r2SCAN gives Fe migration by the vacancy mechanism in VN (P-6m2) (on N's site, paired with a vacancy of N) a QTAIM charge of Fe in the ground-state configuration of -0.95 e, a magnetic moment of the iron atom in the minimum-energy configuration of 0.21 μ_B, a ground-state relaxation volume of 8.8 Å3, a closest Fe-N contact in the lowest-energy structure of 1.96 Å and a closest Fe-V contact in the lowest-energy structure of 2.04 Å.

r2SCAN gives interstitial Fe (Fe$_\text{i}$) diffusion in hexagonal tantalum nitride (P-62m) a Bader charge on Fe at the saddle point of -0.16 e, a magnetic moment of Fe at the transition state of 0.4 μ_B, a saddle-point relaxation volume of 14.7 Å3, a nearest iron-nitrogen distance at the transition state of 1.81 Å and a nearest iron-tantalum distance at the transition state of 2.10 Å.

r2SCAN predicts that vacancy-mediated Fe diffusion in cubic ScAl (Pm-3m) (on Sc's site, paired with a vacancy of Sc) has a Bader charge on Fe at the saddle point of -1.05 e, a magnetic moment of Fe at the transition state of 2.63 μ_B, a saddle-point relaxation volume of -15.3 Å3, a nearest iron-aluminum distance at the transition state of 2.52 Å and a nearest iron-scandium distance at the transition state of 2.95 Å.

r2SCAN gives vacancy-mediated Fe diffusion in hexagonal niobium nitride (P-6m2) (on N's site, paired with a vacancy of N) a QTAIM charge of Fe in the ground-state configuration of -1.09 e, a magnetic moment of the iron atom in the minimum-energy configuration of 0 μ_B, a ground-state relaxation volume of 9.1 Å3, a closest Fe-N contact in the lowest-energy structure of 2.09 Å and a closest Fe-Nb contact in the lowest-energy structure of 2.20 Å.

r2SCAN gives the point defect Fe$_\text{i}$ in cubic cobalt disilicide (Fm-3m) a Bader charge on Fe of -0.09 e, a local magnetic moment on Fe of 0 μ_B, a defect relaxation volume of 2.6 Å3, a closest Fe-Si contact of 2.39 Å and a closest Fe-Co contact of 2.60 Å.

r²SCAN (VASP) gives In-site Fe at the (111) ISF in cubic indium arsenide (F-43m) (charge 0) an iron Bader net charge at the nearest site to the fault plane of 0.8 e, a d$_{min}$(Fe–As) at the site closest to the fault plane of 2.456 Å, a distance of the Fe atom from its nominal position when occupying the site nearest the fault plane of 0.01 Å, a net atomic charge of Fe from Bader analysis, far from the fault of 0.8 e, a shortest Fe–As bond length far from the fault of 2.458 Å and an off-site shift Δr(Fe) at a site remote from the fault of 0.01 Å.